Within G0W0@ωB97X-D3(BJ)//ωB97X-D3(BJ), gaseous SbCl2(NEtMe) (name: dichloro(ethylmethylamido)antimony) (remark: not checked against measurements) is found to have a BE of occupied level 20 (levels counted from the highest, degeneracies grouped) of 28.0 eV.